Calculated properties

* cubic copper (Cu) (Fm-3m): PBEsol electronic density of states near the Fermi level (within about 0.2 eV) 0.298 states/eV per atom, mean carrier speed at the Fermi energy 10.93 10⁵ m/s, shear modulus (VRH average) 58.76 GPa, Hill-averaged Young's modulus 157.7 GPa, elastic stiffness constant C11 205.8 GPa, elastic stiffness constant C12 145.8 GPa [experiment: shear modulus 48.3 GPa (293 K, 99.9% purity), Young's modulus 124 GPa (bulk), C11 168 GPa (single crystal, 300 K), C12 122.5 GPa (fcc)]